First-principles data

Within r2SCAN meta-GGA, a pair made of a substitutional P impurity at the N site and a vacant N site in wurtzite GaN (charge -1, atom: Ga with 2 N at 1.99 Å, 1 P at 2.29 Å and 1 Ga at 2.49 Å, 1.7 Å from the defect) is found to have a net Bader charge on Ga in the ground state of 0.91 e and a Ga Bader charge variation ΔQ with respect to the perfect lattice of -0.70 e.

A pair made of a Ga-on-Zn antisite and a substitutional N impurity at the O site in monoclinic InGaZnO₄ [P2/m] (Ga and Zn ordered in rows, charge 0, on the O site with 2 Ga at 1.89 to 1.90 Å and 2 Zn at 1.99 to 2.34 Å, atom: Ga with 4 O at 1.90 to 2.00 Å and 1 N at 2.00 Å, part of the defect) was studied in r2SCAN meta-GGA, where its net Bader charge on Ga in the ground state equals 1.90 e and its Ga Bader charge variation ΔQ with respect to the perfect lattice equals -0.03 e.